First-principles data

Formula & Symmetry & System & Method & Remark & E_f [eV] \\
\hline
KZnBi & P4/nmm & neutral Bi-on-Zn antisite, 24-atom cell, from the pure elements & LDA & doubtful: it includes the strain energy of another functional's geometry & 0.5 \\
vanadium molybdenum nitride VMo3N4 & P-3m1, #164 & neutral Vac_Mo (site 1 of 2), relative to the pure elements, supercell of 32 atoms & PBEsol & - & 2.1 \\
WMoGe2Si2 & C2/m & neutral Mo vacancy, 36-atom cell, from the pure elements & r²SCAN & doubtful: it includes the strain energy of another functional's geometry & 3.3 \\
Al5BP6 & Cm & neutral Al interstitial, 36-atom cell, from the pure elements & PBE & - & 1.7 \\
ordered GaSe0.5S0.5 & P-6m2, #187 & neutral S_Se, relative to the pure elements, supercell of 72 atoms & LDA & doubtful: it includes the strain energy of another functional's geometry & -0.3 \\
Li5TaO5 & C2/m & neutral Li vacancy (site 1 of 3), 33-atom cell, from the pure elements & r²SCAN & doubtful: it includes the strain energy of another functional's geometry & 5.1 \\
Li2Mg3As2S & P4/mmm, #123 & neutral V_Mg (6-fold site), relative to the pure elements, supercell of 32 atoms & PBE & doubtful & 2.5 \\
TiTa2NbCo8 intermetallic & P3m1, #156 & neutral V_Ta (next to 12 Co, 3 Nb and 1 Ti), relative to the pure elements, supercell of 36 atoms & r²SCAN & doubtful: it includes the strain energy of another functional's geometry & 1.7 \\
spinel CdIn2O4 & Fd-3m, #227 & neutral H_i, relative to the pure elements, supercell of 28 atoms & PBE+D3(BJ) & - & 0.5 \\
ordered W0.5Mo0.5S0.5Te1.5 & P3m1, #156 & neutral V_S, relative to the pure elements, supercell of 24 atoms & r2SCAN+rVV10 & - & 3.8 \\
ordered Sn0.5Si2Ge1.5C & Cm, #8 & neutral V_Si (site 3 of 4), relative to the pure elements, supercell of 30 atoms & PET-MAD-S 1.6 (machine-learned potential) & - & 2.7 \\
bismuth indium oxide BiInO3 & R32, #155 & neutral Bi_In, relative to the pure elements, supercell of 30 atoms & AM05 & doubtful: it includes the strain energy of another functional's geometry & 0.9 \\
PbSiGe2 & P-4m2 & neutral O interstitial, 32-atom cell, from the pure elements & SevenNet-l3i5 (machine-learned potential) & - & -2.1 \\
hexagonal close-packed Al & - & neutral Al_i, relative to the pure elements, supercell of 72 atoms & PW91 & doubtful: it includes the strain energy of another functional's geometry & 2.6 \\
calcium boride CaB6 & Pm-3m, #221 & neutral V_B, 56-atom supercell, B-rich conditions & PBE & doubtful: it includes the strain energy of another functional's geometry & 4.5 \\
YCoGa5 intermetallic & P4/mmm, #123 & neutral V_Y, relative to the pure elements, supercell of 28 atoms & PBE & - & 2.8 \\
ordered Hf0.5Ti0.5Si2 & P21/m, #11 & neutral V_Si (site 2 of 4), relative to the pure elements, supercell of 24 atoms & PBEsol & - & 1.7 \\
W4Ge3Si5 & Pm & neutral Si vacancy (site 5 of 5), 24-atom cell, from the pure elements & SevenNet-0 (machine-learned potential) & - & 0.8 \\
indium gallium aluminum arsenide InGaAlAs3 & P3m1, #156 & neutral V_Al, relative to the pure elements, supercell of 24 atoms & AM05 & doubtful: it includes the strain energy of another functional's geometry & 3.3 \\
MoSiC2 & P-4m2, #115 & neutral F_i, (001) biaxial strain ε = +1% (indexed on the ordered crystal's axes), 32 atoms per cell, elemental reference states & PET-MAD-S 1.6 (machine-learned potential) & - & -0.7 \\
WO3 & P4/nmm & neutral O vacancy (next to 2 W), under -1% of biaxial strain in the (001) plane, 32-atom cell, O-rich & PBE & doubtful: it includes the strain energy of another functional's geometry & 3.5 \\
ordered CdSe0.5Te0.5 & R3m, #160 & neutral Se_Te, biaxially strained by -1.2% in the (0001) plane ({111} in cubic notation), cell of 28 atoms, elemental reference states & PBE & - & -0.4 \\
MoSSe & P-3m1, #164 & neutral Se_Mo, relative to the pure elements, supercell of 24 atoms & SCAN & doubtful: it includes the strain energy of another functional's geometry & 5.9 \\
VSi3C4 & P3m1, #156 & neutral Vac_Si (site 2 of 3), relative to the pure elements, supercell of 32 atoms & MACE-MPA-0 (machine-learned potential) & - & 5.7 \\